F guest atoms at the symmetric (11-24)[1-100] tilt boundary of hcp Ru, solute in place of Ru, solute density per area 1.55 nm⁻² / LAK + Landauer transport (remark: the same calculation in r2SCAN missed its lab check on pure metals' clean boundaries; may not be converged) / additional specific resistance due to the solute 0.037 fΩ m² / specific resistance 0.786 fΩ m² / mean electron reflection probability 58.2 % / Landauer conductance per unit cross-sectional area 0.7403 ×10¹⁵ S/m²
tungsten-containing Σ = 7 (321)[-111] symmetrical tilt boundary in face-centred cubic Ir, solute in place of Ir, solute density per area 3.62 nm⁻² / PBEsol + spin-orbit coupling + Landauer transport (remark: the same calculation in r2SCAN missed its lab check on pure metals' clean boundaries; the solute hardly binds there; the solute's site lies off the boundary plane; may not be converged) / additional specific resistance due to the solute 0.216 fΩ m² / specific resistance 0.959 fΩ m² / mean electron reflection probability 64.7 % / Landauer conductance per unit cross-sectional area 0.6745 ×10¹⁵ S/m²
W substituting for Cu at the Σ5 (310)[001] symmetric tilt grain boundary in θ-CuAl2, solute concentration per unit boundary area: 2.2 nm⁻² / PBEsol + Landauer transport (remark: the same calculation in r2SCAN missed its lab check on pure metals' clean boundaries; may include another fault beside the boundary; the solute changed the boundary's structure; may not be converged) / additional specific resistance due to the solute 0.689 fΩ m² / specific resistance 1.14 fΩ m² / mean electron reflection probability 52.1 % / Landauer conductance per unit cross-sectional area 0.4581 ×10¹⁵ S/m²
substitutional W on the Ni site at the Σ5(210)[001] symmetric tilt grain boundary of CsCl-type NiAl, solute concentration per unit boundary area: 5.45 nm⁻² / LAK + Landauer transport (remark: the same calculation in r2SCAN missed its lab check on pure metals' clean boundaries; the solute changed the boundary's structure; may not be converged) / additional specific resistance due to the solute 0.961 fΩ m² / specific resistance 1.81 fΩ m² / mean electron reflection probability 64.8 % / Landauer conductance per unit cross-sectional area 0.3573 ×10¹⁵ S/m²
Mg at the Σ11 (113) symmetric tilt boundary about [1-10] in fcc Rh, solute in place of Rh, solute density per area 8.35 nm⁻² / PBEsol + Landauer transport (remark: the same calculation in r2SCAN missed its lab check on pure metals' clean boundaries; may not be converged) / additional specific resistance due to the solute 0.505 fΩ m² / specific resistance 0.706 fΩ m² / mean electron reflection probability 62.3 % / Landauer conductance per unit cross-sectional area 0.8831 ×10¹⁵ S/m²
interstitial O at the asymmetric 35.4° grain boundary (1 -4 1)/(-11 -4 5) (Σ27) in bcc W, site ranked 63 of 88 from the most stable by a learned potential, 0.78 solute atoms per nm² / r²SCAN + Landauer transport (remark: this method missed its lab check on pure metals' clean boundaries) / additional specific resistance due to the solute 0.213 fΩ m² / specific resistance 1.67 fΩ m² / 1 − T̄ for electrons incident from the (1 -4 1) grain (T̄ = mean transmission probability) 59.3 % / 1 − T̄ for electrons incident from the (-11 -4 5) grain (T̄ = mean transmission probability) 58.3 % / Landauer conductance per unit cross-sectional area 0.3530 ×10¹⁵ S/m²